DFT results

r2SCAN meta-GGA predicts that tetragonal La2Pd4CuP3 (P-4m2) has an unscreened free-electron (Drude) plasma energy of 3.50 eV, a smallest eigenvalue of the unscreened plasma frequency tensor of 1.96 eV, an energy of the lowest plasmon mode of 13.81 eV, a fraction of incident sunlight absorbed by an opaque specimen of 50 %, a visible light transmission (VLT) through a 10 nm film of 35 % and a width of the hyperbolic frequency range of 0.00 eV. r2SCAN meta-GGA predicts that tetragonal Sc4OsCd3 (P4/mmm) has an unscreened free-electron (Drude) plasma energy of 4.24 eV, a smallest eigenvalue of the unscreened plasma frequency tensor of 4.18 eV, an energy of the lowest plasmon mode of 12.54 eV, a fraction of incident sunlight absorbed by an opaque specimen of 48 %, a visible light transmission (VLT) through a 10 nm film of 28 % and a width of the hyperbolic frequency range of 0.00 eV. r²SCAN+rVV10 gives Ba2Al (I4/mmm) an unscreened free-electron (Drude) plasma energy of 2.67 eV, a smallest eigenvalue of the unscreened plasma frequency tensor of 1.82 eV, an energy of the lowest plasmon mode of 8.26 eV, a negative of the ratio of the real to the imaginary part of the permittivity at 633 nm of 0.32, a fraction of incident sunlight absorbed by an opaque specimen of 45 % and a visible light transmission (VLT) through a 10 nm film of 43 %. r2SCAN meta-GGA gives tetragonal MnCo4 (I4/m) an unscreened free-electron (Drude) plasma energy of 6.06 eV, a smallest eigenvalue of the unscreened plasma frequency tensor of 5.71 eV, an energy of the lowest plasmon mode of 11.91 eV, a negative of the ratio of the real to the imaginary part of the permittivity at 633 nm of 0.20, a fraction of incident sunlight absorbed by an opaque specimen of 35 % and a visible light transmission (VLT) through a 10 nm film of 20 %. r2SCAN meta-GGA gives tetragonal Ti4NbIn3 (I4/mmm) an unscreened free-electron (Drude) plasma energy of 1.98 eV, a smallest eigenvalue of the unscreened plasma frequency tensor of 1.57 eV, an energy of the lowest plasmon mode of 14.63 eV, a fraction of incident sunlight absorbed by an opaque specimen of 43 %, a visible light transmission (VLT) through a 10 nm film of 19 % and a width of the hyperbolic frequency range of 0.00 eV. r2SCAN meta-GGA gives tetragonal La2CoInGa (P4/mmm) an unscreened free-electron (Drude) plasma energy of 3.44 eV, a smallest eigenvalue of the unscreened plasma frequency tensor of 2.82 eV, an energy of the lowest plasmon mode of 12.12 eV, a negative of the ratio of the real to the imaginary part of the permittivity at 633 nm of 0.11, a fraction of incident sunlight absorbed by an opaque specimen of 39 % and a visible light transmission (VLT) through a 10 nm film of 25 %. r2SCAN meta-GGA predicts that NiPt (P-6m2) has an unscreened free-electron (Drude) plasma energy of 6.27 eV, a smallest eigenvalue of the unscreened plasma frequency tensor of 5.04 eV, a negative of the ratio of the real to the imaginary part of the permittivity at 633 nm of 0.78, a fraction of incident sunlight absorbed by an opaque specimen of 28 %, a visible light transmission (VLT) through a 10 nm film of 19 % and a width of the hyperbolic frequency range of 0.00 eV. r2SCAN meta-GGA predicts that Sc5Rh2Pt (I4/mcm) has an unscreened free-electron (Drude) plasma energy of 2.26 eV, a smallest eigenvalue of the unscreened plasma frequency tensor of 1.79 eV, an energy of the lowest plasmon mode of 10.99 eV, a negative of the ratio of the real to the imaginary part of the permittivity at 633 nm of 0.05, a fraction of incident sunlight absorbed by an opaque specimen of 43 % and a visible light transmission (VLT) through a 10 nm film of 26 %. r2SCAN meta-GGA predicts that trigonal Sc3ZrSn2C2 (P3m1) has an unscreened free-electron (Drude) plasma energy of 4.14 eV, a smallest eigenvalue of the unscreened plasma frequency tensor of 1.09 eV, an energy of the lowest plasmon mode of 14.49 eV, a fraction of incident sunlight absorbed by an opaque specimen of 47 %, a visible light transmission (VLT) through a 10 nm film of 29 % and a width of the hyperbolic frequency range of 0.15 eV. r2SCAN meta-GGA gives orthorhombic LaY2S4 (Cmcm) an unscreened free-electron (Drude) plasma energy of 2.41 eV, a smallest eigenvalue of the unscreened plasma frequency tensor of 1.38 eV, an energy of the lowest plasmon mode of 17.63 eV, a fraction of incident sunlight absorbed by an opaque specimen of 74 %, a visible light transmission (VLT) through a 10 nm film of 88 % and a width of the hyperbolic frequency range of 0.27 eV. r2SCAN meta-GGA predicts that tetragonal PdCu2Zn4 (I4/mmm) has an unscreened free-electron (Drude) plasma energy of 7.15 eV, a smallest eigenvalue of the unscreened plasma frequency tensor of 6.99 eV, an energy of the lowest plasmon mode of 12.61 eV, a negative of the ratio of the real to the imaginary part of the permittivity at 633 nm of 3.2, a fraction of incident sunlight absorbed by an opaque specimen of 18 % and a visible light transmission (VLT) through a 10 nm film of 45 %. r2SCAN meta-GGA predicts that tetragonal MnPd6Ge (P4/mmm) has an unscreened free-electron (Drude) plasma energy of 4.40 eV, a smallest eigenvalue of the unscreened plasma frequency tensor of 4.20 eV, a negative of the ratio of the real to the imaginary part of the permittivity at 633 nm of 0.01, a fraction of incident sunlight absorbed by an opaque specimen of 37 %, a visible light transmission (VLT) through a 10 nm film of 17 % and a width of the hyperbolic frequency range of 0.00 eV.